Calculated properties

GGA-PBE run on Lu3O4I (space group P4/mmm) finished: net magnetic moment μ = 0.00 μB per atom
r²SCAN run on Sc2Pt3Zn (space group P21/m) finished: net magnetic moment μ = 0.00 μB per atom
r2SCAN+rVV10 run on Ca7Sb3ON (space group Cmcm) finished: net magnetic moment μ = 0.00 μB per atom
GGA-PBE run on LaIr2P2 (space group I4/mmm) finished: net magnetic moment μ = 0.00 μB per atom